DFT results

With r²SCAN, we obtain for Cu3TaTe4 (space group P-43m) an enthalpy of formation of -0.33 eV atom⁻¹.

Calculations on cubic Ca4Ru6O19 (space group I23) (spin-paired calculation) with r²SCAN yield an enthalpy of formation of -1.67 eV atom⁻¹.

With r²SCAN, we obtain for hexagonal Rb3O (space group P63/mcm) an enthalpy of formation of -0.81 eV atom⁻¹.

With r²SCAN+rVV10, we obtain for orthorhombic Dy2(CN2)NBr (space group Cmmm) an enthalpy of formation of -1.56 eV atom⁻¹.

With r²SCAN, we obtain for Ba3NbO6 (space group P1) an enthalpy of formation of -2.86 eV atom⁻¹.

Calculations on V (space group Im-3m) with r²SCAN yield an enthalpy of formation of 0.00 eV atom⁻¹.

With r²SCAN, we obtain for HfRh3 (space group Pm-3m) an enthalpy of formation of -0.78 eV atom⁻¹.

With r²SCAN, we obtain for orthorhombic LuRuGe (space group Pnma) an enthalpy of formation of -0.76 eV atom⁻¹.

With r²SCAN, we obtain for triclinic PdIr2F9 (space group P-1) an enthalpy of formation of -1.56 eV atom⁻¹.

Calculations on GaO (space group Imm2) with r²SCAN yield an enthalpy of formation of -1.73 eV atom⁻¹.

Calculations on tetragonal RuRh2 (space group I4/mmm) with r²SCAN yield an enthalpy of formation of 0.00 eV atom⁻¹.

With r²SCAN, we obtain for hexagonal Mg2InN (space group P63/mmc) an enthalpy of formation of -0.57 eV atom⁻¹.